First-principles data

TiCoRuGa [F-43m, cubic], 99Ru Mössbauer spectroscopy by DFT (r2SCAN) -> isomer shift (IS) at the Ru site relative to Ru metal -0.28 mm/s, ruthenium nuclear quadrupole coupling e²Qq 0.00 mm/s
Pb3(SeO3)2I2 [C2/c] by DFT (r2SCAN) -> mh* along [101] 0.92 mₑ, m*h,b 3.5 mₑ, effective mass of holes at an angle of 6° to [10−1] 7.6 mₑ
MgCoSn [P4/nmm, tetragonal] by DFT (r2SCAN) -> N(EF) with SOC 0.42 per eV per atom
NiAsO2 [P1] by r2SCAN+U shifted to the HSE06 gap -> principal refractive index at 589 nm (36° from b) 2.31, RI at 589 nm (16° from the c axis) 2.86, index of refraction at 589 nm along a principal axis tilted 6° from a 4.45